DFT results

Compound & Symmetry & System & Method & Remark & Result \\
\hline
non-crystalline In-Ga oxide of metal composition In:Ga = 2:1 & - & Ga atom (neighbours O at 1.86, 1.90, 1.94, 2.07 and 2.08 Å; nearest metal Ga at 3.15 Å), defect-free, melt-quenched sample 4 & r2SCAN meta-GGA & not checked against measurements; a learned potential made the glass & initial-state ΔBE(Ga 1s) vs. the Ga mean in the defect-free film 0.42 eV \\
alpha-quartz SiO2 & P3221 & C on Si's site next to Mg on Si's site, in its lowest form at each charge & DD-r²SCAN & not checked against measurements & V$_{rel}$ (q = -2, E$_F$ = VBM) -6.9 Å3; relaxation volume for q = -2, E$_F$ at the CBM -48.2 Å3; biaxial strain coefficient of the formation energy ((001) plane, tensile strain positive) in charge state -2, Fermi energy at the valence-band maximum 10 meV/%; strain sensitivity of the defect formation energy under [100] uniaxial tensile stress, signed minimum over orientations (q = -2, Fermi level at VBM) -35 meV/%; max ∂E$_{form}$/∂ε for [100] uniaxial stress, tension positive, maximum taken over orientations, charge state q = -2, ε$_F$ = VBM 54 meV/% \\
In-Ga-Zn oxide (amorphous, 2:1:3 metal atomic ratio) & - & O atom (bonded to 1 Ga and 2 Zn; 3.69 Å from the defect) at an O vacancy (charge 0; the missing O was bonded to 1 In, 1 Ga and 1 Zn; nearest metals Ga at 1.7 Å, Zn at 1.7 Å, In at 2.2 Å, In at 3.0 Å and Zn at 3.3 Å) & LAK on r²SCAN geometries & such values missed their lab check; a learned potential made the glass & ¹⁷O NMR quadrupolar coupling parameter C_Q 4.61 MHz \\
In-Ga-Zn oxide (amorphous, 1:4:1 metal atomic ratio) & - & In atom (bonded to 6 O; 3.24 Å from the defect) at interstitial H (charge -1; as H on metal; nearest metals Ga at 1.6 Å, Ga at 1.8 Å, Zn at 2.8 Å, Ga at 3.1 Å and In at 3.2 Å) & LAK on r²SCAN geometries & such values missed their lab check, which had only other elements; a learned potential made the glass; usually not the lowest form at this charge & ¹¹⁵In quadrupole coupling C_Q (eQV_zz/h) 124 MHz \\